Compound; Space group; System; Theory; Density of states within about 0.2 eV of the Fermi energy [states/eV per atom]
WC-type NbN; P-6m2; (11-20) surface, 5.9 Å film; GGA-PBE; 0.616
ZrC; -; (001) film, about 12 Å thick; GGA-PBEsol; 0.170
InCuAuCo(1 1 0) surface; F-43m, #216; 6.4 Å thick; AM05; 1.124
HfN; P63/mmc; (10-10) surface, 5.4 Å film; GGA-PBEsol; 0.342